CaCuO2 (space group P4/mmm), W substituting for Ca, 1 in 8
functional: r2SCAN+rVV10
substitution energy: 4.6 eV

Pt2SSe (space group P-4m2), neutral Pt vacancy, 32-atom cell, from the pure elements
functional: r²SCAN
defect formation energy: 1.9 eV